Computed values

crystal; space group; system; method; ionization potential [eV]
Ga2GeTe; I-42d; (110) face, 12.6 Å thick; hybrid DFT (HSE06); 4.9